## Ta3TiVC5 (space group I4mm)
DFT-HSE06 results
theoretical band gap: 0.00 eV

## PdS (space group P42/mmc), (101) surface, 12.1 Å film
DFT-r2SCAN results
theoretical band gap: 0.28 eV
observed: PdS (P42/m): band gap = 1.6 eV (approximate, n-type)